1. antiparallel bilayer of H-WTe2 on HfS2 sliding from AbC AcA to AbC BaB stacking, site order bottom to top, uppercase = anion, coherently strained layers: rev-vdW-DF2 (remark: not checked against measurements) lattice parameter a 3.572 angstrom
2. HfSSe/HfSe2 van der Waals bilayer sliding from AbC AbC to AbC BcA stacking, upper HfSSe layer with Se facing HfSe2, S facing vacuum and Hf in between, site order bottom to top, uppercase = anion, coherently strained layers: optB86b-vdW (remark: not checked against measurements) lattice parameter a 3.698 angstrom, change in the electrostatic potential rise from the vacuum below to the vacuum above -2.6 mV, switchable out-of-plane polarization P_2D (half the absolute change in dipole per area) 0.012 pC/m
3. bilayer of GaSe-type GaInS2 (S-Ga-In-S from the bottom) on GaSe-type GaInS2 (S-In-Ga-S from the bottom) sliding from AbbA BaaB to AbbA CbbC stacking, stacking notation starts at the bottom, capitals mark anions: rev-vdW-DF2 (remark: not checked against measurements) lattice constant a (taken from the isolated layer and kept fixed) 3.734 angstrom, peak interlayer shear stress (out of AbbA CbbC stacking) 370 MPa
4. a bilayer of GaSe-type Ga2SeTe (Te-Ga-Ga-Se from the bottom) on ZrSe2 sliding from AbC AbbA to AbC BccB stacking, sites lettered from the bottom, anions in capitals, strained to a common lattice: LDA (remark: not checked against measurements) lattice parameter a 3.789 angstrom